Calculated properties

formula, symmetry, functional, density [g/cm³], energy above competing phases [meV/atom]
Tm3O3ICl2, C2/m, DFT (PBE), 5.93, 35